DFT results

| Crystal | Space group | System | Method | Remark | Result |
|---|---|---|---|---|---|
| Ru3NbTi2 | P4/mmm | - | GGA-PBEsol | - | mean atomic volume 14.5 Å³ per atom |
| CuAsO2 | P-1 | two-dimensional structure, layer number N = 1 | sX-LDA | - | calculated band gap 3.18 eV |
| Al2Y6O (111) surface | Fm-3m | d_slab = 16.4 Å | HSE06 | - | electron work function 3.56 eV |
| Bi2Sb4Se4Te5 | Cm | - | r2SCAN+D3(BJ) | - | a 20.34 Å; b-axis lattice constant 4.211 Å; c-axis length 14.03 Å; calculated density 6.640 g cm⁻³; avg. NN distance r_NN 2.893 Å; β (conventional cell) 129.3 deg |
| Co3MnMgO8 | C2 | neutral interstitial oxygen (O_i), pure-element reservoirs, 26-atom supercell | N12 | doubtful: it includes the strain energy of another functional's geometry | formation energy E_f 1.57 eV |
| ZnCd5S6 | Pm | substitutional indium impurity at the cadmium site (In_Cd) (site 1 of 5), site fraction 1/20 | GGA-PBEsol | - | ΔE_sub 0.81 eV |
| ordered ZnS0.75Te0.25 (11-20) surface | R3m | d_slab = 3.9 Å | GGA-PBEsol | - | calculated direct gap E_g,dir 2.744 eV |
| GST124 (GeSb2Te4) | Pbam | two-dimensional structure, 2-layer | r²SCAN | - | electron affinity 3.92 eV |
| lutetium tantalate (LuTaO4) | P2_1/c | - | r²SCAN | - | a 7.481 Å; b-axis lattice constant 5.239 Å; c-axis length 7.486 Å |
| PdPtCo2Si2 | P4mm | - | PET-OMat-S (machine-learned potential) | - | Hill-averaged shear modulus G_H 64.43 GPa; Young's modulus E in the Hill approximation 173.9 GPa; elastic stiffness constant C11 258.5 GPa; elastic stiffness constant C12 130.5 GPa; elastic stiffness constant C13 163.7 GPa; elastic stiffness constant C33 322.2 GPa |
| Pt2VS4Te2 | C2/m | two-dimensional structure, 2-layer | rVV10 | - | net magnetic moment μ 0.14 Bohr magnetons per atom |
| Ca2MgIn6 | - | (10-10) film, about 11 Å thick (on the ordered crystal's own axes) | LDA | - | electron work function 3.73 eV |
| NaCl-type neptunium monophosphide | - | substitutional tantalum impurity at the neptunium site (Ta_Np), site fraction 1/16 | GGA-PBEsol | - | a 5.477 Å; average distance from the impurity site to the 6 nearest atoms 2.627 Å; relative change in volume per atom -2.383 % |
| titanium dichloride (TiCl2) | - | two-dimensional structure | GGA-PBEsol | - | IP 4.18 eV |
| Co3Ca2O8 | C2/m | substitutional nitrogen impurity at the oxygen site (N_O) (site 1 of 3), site fraction 1/16 | GGA-PBEsol | - | ΔE_sub 3.25 eV |
| Ru3RhPt2 | P3m1 | neutral Pt vacancy (next to 9 Pt and 3 Ru), 54-atom cell, from the pure elements | PET-OMat-S (machine-learned potential) | - | formation energy E_f 1.01 eV |
| Co2TmB2C | I4/mmm | - | GGA-PBEsol | - | mean density of states in a window of roughly ±0.2 eV centred on E_F 1.709 states/eV per atom; spin polarization around the Fermi energy -75.90 %; maximum site-projected spin moment 1.509 Bohr magnetons |
| Zn4LuY3P4O4 | Pm | - | GGA-PBEsol | - | calculated band gap 1.10 eV |
| ordered Sc0.5Ga0.5N | C2/m | - | GGA-PBEsol | - | calculated direct gap E_g,dir 1.391 eV |
| rubidium hexafluorobismuthate (RbBiF6) | R-3 | neutral oxygen interstitial defect (O_i), supercell size: 24 atoms | HSE06 | - | largest atomic shift in the host crystal 0.825 Å |
| GaSc2Te (110) surface | Cmcm | d_slab = 8.0 Å | r²SCAN | - | calculated band gap 0.00 eV |
| Cr2Ir | Fd-3m | Cu substituting for Cr, 1 in 16 | GGA-PBEsol | - | ΔE_sub 1.11 eV |
| NiPd2 | I4/mmm | neutral hydrogen interstitial defect (H_i), supercell size: 27 atoms | r2SCAN+rVV10 | - | total magnetization of the cell 14.5 Bohr magnetons |
| FeScC2 (100) surface | P4/nmm | d_slab = 5.0 Å | r2SCAN+rVV10 | - | net magnetic moment μ 0.57 Bohr magnetons per atom |
| ordered AlP0.25As0.75 | P3m1 | - | HISS | - | calculated band gap 2.65 eV |
| NiSr2PoO6 | C2/m | - | r2SCAN+rVV10 | - | calculated HOMO-LUMO gap 0.000 eV |
| V2MgO4 | I4_1/amd | substitutional zinc impurity at the vanadium site (Zn_V), site fraction 1/8 | r²SCAN | - | a 5.897 Å; c-axis length 8.515 Å; average distance from the impurity site to the 6 nearest atoms 2.100 Å; relative change in volume per atom 0.750 % |
| MoPtNi4 | F-43m | Cu substituting for Ni, 1 in 16 | GGA-PBEsol | - | ΔE_sub 0.40 eV |
| WNb5C2N4 | P3m1 | - | HSE06 | - | mean density of states in a window of roughly ±0.4 eV centred on E_F 0.238 states/eV per atom |
| TaTi2 | - | (10-11) slab, thickness: approx. 9 Å | r²SCAN | - | calculated band gap 0.00 eV |
| ZnCaBa | - | (110) slab, approximately 11 Å thick, with Eu on the outermost Ba sites | GGA-PBEsol | - | avg. NN distance r_NN 3.109 Å; out-of-plane distance between the outermost atoms 8.232 Å; distance from a substituted site to the nearest host atom in the film 3.089 Å |
| ordered Sc0.125Ga0.625Al0.25N | Cm | substitutional iron impurity at the gallium site (Fe_Ga) (site 5 of 5), site fraction 1/10 | r2SCAN+rVV10 | - | total magnetization of the cell 5 Bohr magnetons; maximum site-projected spin moment 3.750 Bohr magnetons |